{"compound": "Mo-Pt compound MoPt₂", "space_group": "Immm, no. 71", "system": "(010) surface, 9.8 Å film", "method": "DFT (PBEsol)", "specific surface energy [J m-2]": 3.13}
{"compound": "germanium nitride (Ge₃N₄)", "space_group": "I4̄3d, no. 220", "system": "neutral V_Ge center, 28-atom cell", "method": "DFT-LDA", "total spin magnetic moment of the cell [Bohr magnetons]": 4, "maximum site-projected spin moment [Bohr magnetons]": 0.447}